First-principles data

## ScInN2 (Pmmn)
TASK results
calculated band-gap energy: 2.63 eV

## Pd2AuIn (P4/mmm)
PBEsol results
calculated band-gap energy: 0.00 eV

## In2S3 (diindium trisulfide) (R-3m)
LDA results
calculated band-gap energy: 0.23 eV
measured: In2S3 (I41/amd): band gap = 2.1 eV

## SrCuSb (P63/mmc)
mTASK results
calculated band-gap energy: 0.48 eV